Computed values

Au₂CoSn [Fm3̄m] by optB88-vdW+SOC (remark: not the ground state; doubtful: it includes the strain energy of another functional's geometry) -> energy relative to the P4/mmm structure 35.08 meV/atom
Au₂CdZn [P4/mmm], initial space group Cmmm by RPA@r2SCAN -> energy relative to the P4/mmm structure 35.80 meV/atom